DFT results

We ran r²SCAN on HSE06 geometries on an Y_Al-C_O pair in corundum (Al2O3) (charge +1, spin 1/2, about C1 symmetry, nucleus: Al with 5 O at 1.86 to 1.99 Å and 1 C at 2.10 Å, 2.1 Å from the atom with the most spin) (remark: a lower, rearranged state exists; the isotropic part lacks core polarization) and found that its isotropic ²⁷Al hyperfine coupling a is 34.8 MHz and its axial ²⁷Al hyperfine coupling b (A∥ = a + 2b) is 6.37 MHz.
When Zn on C's site in C (space group Fd-3m) (charge -1, spin 1/2, about C3v symmetry, nucleus: Zn with 4 C at 1.78 to 1.85 Å, part of the defect, 1.85 Å from the atom with the most spin) is calculated with DD-PBE0 on HSE06 geometries, the quadrupole coupling eQVzz/h of ⁶⁷Zn is 86.1 MHz and the net spin on the atom (in its Voronoi cell) is 0.137 electrons.
When (001)-oriented polar orthorhombic HfO2 (space group Pca2_1) between short-circuited (110)-oriented chromium electrodes (8 cation monolayers, bcc chromium epitaxially strained to the film, atomically sharp interfaces, single domain, P measured from cubic fluorite) is calculated with spin-polarized r²SCAN+rVV10 on geometries relaxed without spin (remark: the same calculation in HSE06 missed its lab check; the electrode is strained by up to 5.4%; sensitive to spin), the electron barrier (interface that the polarization points away from) is 1.57 eV, the electron barrier (interface that the polarization points toward) is 1.67 eV, the hole barrier (interface that the polarization points away from) is 3.40 eV and the hole barrier (interface that the polarization points toward) is 3.30 eV.
We ran DFT-r2SCAN on a Ti_Si-Si_N pair in β-Si3N4 (defect charge +2, Cs point symmetry) (remark: the ground state's spin is unsure) and found that its bond length Si-N (the shortest at the defect) is 1.666 Å and its net spin moment is 3 μB.
We ran transition-state theory on PBEsol on a Fe adatom on Pd(111) (remark: the same calculation in r2SCAN+rVV10 missed its lab check on barriers) and found that its rate per path of hopping in the easiest direction (25 °C) is 5.2e+09 s⁻¹, its rate per path of hopping in the easiest direction (100 °C) is 1.9e+10 s⁻¹ and its rate per path of hopping in the easiest direction (250 °C) is 8.3e+10 s⁻¹.
We ran r²SCAN-D4/SMD//B3LYP-D4 on Ti–O bond cleavage by H3PO4 in the titanium silicate cluster model Ti(OSiH3)2(OH)-OSiH3 in aqueous solution (3 extra explicit H2O, [etchant] = 1 M, incoming ligand coordinates to the metal first) (remark: this method missed its lab check; no saddle was found, so a constrained structure stands in for it; includes the metal's uptake of water; the metal may hold too few waters; forms with a further bridge, which can be much lower, were left out) and found that its Gibbs energy of the third transition state relative to the separated reactants (Ti-O breaks, 25 °C) is 18.7 kJ/mol.
When the reaction HfHCpCl* → HfH(Cp)* + Cl* on Hf/N-terminated HfN(100) is calculated with harmonic transition-state theory on rev-vdW-DF2 (remark: this method missed its lab check on barriers), the log10 of the forward rate constant in s⁻¹ (200 °C) is 3.1, the log10 of the forward rate constant in s⁻¹ (300 °C) is 4.8, the log10 of the forward rate constant in s⁻¹ (400 °C) is 6.0 and the log10 of the backward rate constant in s⁻¹ (300 °C, per site at unit coverages) is 8.9.
We ran r²SCAN molecular dynamics on the recoil ejection of I from the surface of I/Cu(111) at a coverage of 6.1 atoms/nm² (I knocked outward at 0° to the surface normal, no atom higher, 3 I-Cu bonds to the substrate, 0.66 nm² supercell at 0 K) (remark: not checked against measurements; may be off, as the trajectory didn't conserve energy well) and found that its outward kinetic energy left to the I once it has escaped (estimated after a recoil of 3.1 eV) is 0.05 eV.
When the point defect Os_Ti in tetragonal TiSrO3 (space group I4/mcm) (charge 0, spin 1, about C1 symmetry, nucleus: Ti with 6 O at 1.89 to 2.02 Å, 3.94 Å from the atom with the most spin) is calculated with DD-PBE0 on HSE06 geometries (remark: some of the distortion may be the host's own), the net spin on the atom (in its Voronoi cell) is 0.019 electrons.
When the reactant-side complex (gas-phase ligand exchange, MoH2Cl2 + AlH3 → MoH3Cl + AlH2Cl) (total spin 1) is calculated with r²SCAN-D4//ωB97X-D3(BJ) (remark: not checked against measurements), the enthalpy at 298 K relative to the separated reactants is -145.2 kJ/mol.
When the point defect Mo_Al in w-AlN (net charge -1, spin quantum number 2, approx. C1 local symmetry) is calculated with PBEsol on HSE06 geometries, the net spin on all the Al atoms is 0.52 electrons, the net spin on all the Mo atoms is 2.64 electrons and the net spin on all the N atoms is 0.84 electrons.
When layered hexagonal (held flat) Al0.75Sc0.25N with Ca on 2.08% of the cation sites and O on 2.08% of the anion sites (stress-free, one quasi-random Al35Sc12CaN47O cell) is calculated with DFT (LDA) (remark: not checked against measurements), the lattice constant a is 3.387 Å and the lattice constant c is 4.217 Å.
We ran DFT-r2SCAN on the point defect Si_Y in cubic Y2O3 (charge +2, C1 but nearly C2 symmetry, local vibrational mode: the 2nd highest of 4) and found that its share of the mode's kinetic energy (on the defect's Si) is 0.38, its share of the mode's kinetic energy (on an O 1.69 Å from the defect's Si, the higher in share of 2 such) is 0.32, its share of the mode's kinetic energy (on an O 1.69 Å from the defect's Si, the lower in share of 2 such) is 0.15, its share of the mode's kinetic energy (on an O 1.68 Å from the defect's Si, the higher in share of 2 such) is 0.06, its share of the mode's kinetic energy (on an O 1.68 Å from the defect's Si, the lower in share of 2 such) is 0.03 and its angle of the motion from a ⟨110⟩ direction (for the defect's Si) is 14 degrees.
When a V_O carrying 2 extra F atoms near the HfO2/GaN(0001) heterointerface (interface 1, GaN (0001) (Ga face)/amorphous HfO2, d = 0.8 Å into the HfO2) is calculated with DFT-r2SCAN (remark: one site in one model; includes a wider rearrangement of the stack; a lower structure may be missing; not checked against measurements), the binding energy (positive if bound) relative to 2 free F atoms (Fermi level at the VBM of GaN) is 8.27 eV and the binding energy (positive if bound) relative to 2 free F atoms (Fermi level at mid-gap of GaN) is 10.63 eV.
We ran transition-state theory on RPBE with r²SCAN+rVV10's prefactor on a V adatom on Mo(110) (remark: the same calculation in r2SCAN+rVV10 missed its lab check on barriers; functionals disagree on its spin) and found that its rate per path of hopping in the easiest direction (25 °C) is 590000 s⁻¹, its rate per path of hopping in the easiest direction (100 °C) is 1.3e+07 s⁻¹, its rate per path of hopping in the easiest direction (250 °C) is 4.7e+08 s⁻¹ and its rate per path of hopping in the easiest direction (400 °C) is 3.3e+09 s⁻¹.
We ran ωB97X-D3(BJ) on gaseous LaCl2(NiPr2) (name: dichloro(diisopropylamido)lanthanum) and found that its zero-point energy is 5.352 eV.
When the reaction Zr-O + H2 → Zr-H + H-O of one molecule with one Zr-O bond in Zr2Al2O7 with an amorphous structure (local geometry of one bond selected for a low transition state: length 2.23 Å, Zr–O–Zr angles involving it 87° and 146°, 7 O nearest neighbours at the attacked Zr, 3 Zr at the leaving O) is calculated with r²SCAN on r²SCAN+rVV10 geometries (remark: the same calculation in r2SCAN+rVV10 missed its lab check on reaction energies; a learned potential made the glass; other bonds change too; the search is unsure in glasses with a metal), the reaction energy (from the free gas and the empty glass, negative if favourable) is 0.80 eV.
We ran DFT-r2SCAN on the N-decorated V_O near the interface between amorphous Al2O3 and the (-201) face of β-Ga2O3 (depth in a-Al2O3 = 0.7 Å, relative to interface 2) (remark: one site in one model; the same calculation in HSE06 missed its lab check) and found that its transition level above valence band of β-Ga2O3 (0/-1) is 1.57 eV.
When a S_Ge-Ga_Ge pair in Ge-I (at the measured lattice, charge 0, spin 1/2, about C3v symmetry, nucleus: Ge with 4 Ge at 2.45 Å, 6.11 Å from the atom with the most spin, mean of 6 alike) is calculated with PBEsol on HSE06 geometries (remark: the cell is far too small for this state; sensitive to the k-mesh), the net spin on the atom (in its Voronoi cell) is 0.012 electrons.
When F on O's site next to Sc on Hf's site in monoclinic HfO2 (space group P21/c) (charge +1, spin 1/2, on the O site with 3 Hf at a mean 2.08 Å, about C1 symmetry, nucleus: Sc with 6 O at 2.09 to 2.21 Å and 1 F at 2.19 Å, part of the defect, 2.16 Å from the atom with the most spin) is calculated with PBEsol on HSE06 geometries (remark: transition-metal guests' couplings missed their lab check), the isotropic ⁴⁵Sc hyperfine coupling a is -6.84 MHz and the axial ⁴⁵Sc hyperfine coupling b (A∥ = a + 2b) is 0.15 MHz.
We ran PBEsol + Kubo-Greenwood on Ti60N15O25 as a non-crystalline solid (prepared by melt quenching, static atoms) (remark: the same calculation in r2SCAN missed its lab check on glasses; a learned potential made the glass) and found that its residual resistivity is 240 μΩ cm.
When a free-standing (101) slab of monoclinic (P21/c) ZrO2 with 8 cation layers (H2O coverage of 2 per 42 Å² on each side) is calculated with r²SCAN+rVV10 (remark: not checked against measurements), the mean cation Bader charge in cation layer 1 (counted from the surface, mean of both faces) is 2.66 e, the mean cation Bader charge in cation layer 2 (counted from the surface, mean of both faces) is 2.68 e, the mean cation Bader charge in cation layer 3 (counted from the surface, mean of both faces) is 2.67 e and the mean cation Bader charge in cation layer 4 (counted from the surface, mean of both faces) is 2.68 e.
When a Ga atom (in C2H6Ga; bonded to 2 C, and to Cl of the surface) of reacted GaMe3 (split into C2H6ClGa (with Cl from the slab, with no bond to the surface) and CH3 (on Si)) on (101)-oriented α-cristobalite SiO2 with 4.9 × 10¹⁴ surface Cl atoms/cm² (at a coverage of 0.61/nm²) is calculated with PBEsol ΔSCF on r²SCAN+rVV10 geometries (remark: not checked against measurements; other products may be lower), the core-level Ga 2p3/2 binding-energy shift (relative to Ga bonded to 3 C in gaseous GaMe3) is 0.18 eV.
When solid Sn(PMe3)2Cl4 (2 formula units per primitive cell of the P21/c molecular crystal) is calculated with rev-vdW-DF2 (remark: this method missed its lab check on differences between like compounds; melting and decomposition are ignored; this method overstates metal-organics' vapor pressures, on average over tenfold; a very soft mode may overstate the entropy and pressure; this functional's sublimation energies depend on the pseudopotentials), the log10 of the vapor pressure in Pa (200 °C) is 0.4 and the log10 of the vapor pressure in Pa (250 °C) is 1.9.
When an O atom (bonded to 1 In and 2 Ga at 1.88 to 2.15 Å) in amorphous phase of In-Ga-Zn-O with 2:3:1 cation stoichiometry (defect-free quenched configuration #3) is calculated with HSE06 on r²SCAN geometries (remark: such values missed their lab check; a learned potential made the glass), the quadrupole coupling C_Q of ¹⁷O is 5.92 MHz.
We ran DFT-HSE06 on an Y_La-Si_La pair in A-La2O3 (charge 0, spin 1/2, about Cs symmetry, nucleus: La with 7 O at 2.35 to 2.76 Å, 3.98 Å from the atom with the most spin, mean of 2 alike) (remark: this charge is never the stable one) and found that its net spin on the atom (in its Voronoi cell) is 0.006 electrons, its net d spin on the atom (in its PAW sphere) is 0.003 electrons and its net f spin on the atom (in its PAW sphere) is 0.002 electrons.
When a Mn_Ga-Ca_Ga pair in hexagonal GaN (total magnetic moment 4 μB for q = -1 and 5 μB for q = -2) is calculated with DFT-HSE06 (remark: the pair isn't bound at some charges), the transition level above valence band (-1/-2) is 2.44 eV and the transition level below conduction band (-1/-2) is 0.77 eV.
We ran rev-vdW-DF2//r²SCAN+rVV10 on the etch step *TaBr + *Br → TaBr2(g) (the Ta is an adatom, and takes Br from the terrace) on Ta(110) with 0.8×10¹⁴ cm⁻² Br adsorbed on the terrace (1.23 nm² surface cell) (remark: not checked against measurements; its electronic state is in doubt) and found that its reaction energy (to the adsorbed products, before desorption) is 0.25 eV.
When Ir(C2H8N2)(H2O)4³⁺ (aq) (octahedral, singlet, ligand bound by 2 amine N; ligand, in any protonation state: ethylenediamine) is calculated with B3LYP-D4/C-PCM with 12 explicit outer waters, the mean bond length from Ir to the ligand's amine N is 2.056 Å, the mean bond length from Ir to water is 2.100 Å, the number of hydrogen bonds donated to the outer waters is 11 and the number of hydrogen bonds accepted from the outer waters is 2.
When interstitial H (charge +1; 1.0 Å into the amorphous InGaZnO4 from the interface; nearest its centre are H at 0.0 Å, O at 1.0 Å and O at 2.0 Å) in a stack of HfO2 on InGaZnO4 (both amorphous) is calculated with PBEsol on HSE06 geometries (remark: atoms' shifts narrowly missed their lab check; one small model of the interface), the initial-state O 1s binding-energy shift caused by the defect (one atom 3.6 Å from the defect's centre, the lower in value of 2 sorts there) is 0.16 eV, the initial-state O 1s binding-energy shift caused by the defect (one atom 3.6 Å from the defect's centre, the higher in value of 2 sorts there) is 0.41 eV and the initial-state O 1s binding-energy shift caused by the defect (one atom 3.8 Å from the defect's centre) is 0.15 eV.
When a Ga atom (bonded to 5 O at 1.89 to 2.07 Å) in amorphous In-Ga-Zn oxide (In:Ga:Zn = 2:1:3) (defect-free, quenched sample 5) is calculated with HSE06 on r²SCAN geometries (remark: such values missed their lab check; a learned potential made the glass), the quadrupole coupling C_Q of ⁷¹Ga is 10.4 MHz.
We ran PBEsol + Kubo-Greenwood on Ir50Ti50 as a non-crystalline solid (prepared by melt quenching, static atoms) (remark: the same calculation in r2SCAN missed its lab check on glasses; a learned potential made the glass) and found that its residual resistivity is 188 μΩ cm.